Q: What does r2SCAN+rVV10 give for ZrCp(NMe2)3 adsorbed on a free sheet of graphene (coverage 0.77 per nm², intact)?
A: The shortest non-bonded adsorbate H to surface C distance is 2.78 Å, the maximum change in Zr–C bond length upon adsorption is -0.025 Å and the maximum change in Zr–N bond length upon adsorption is 0.025 Å.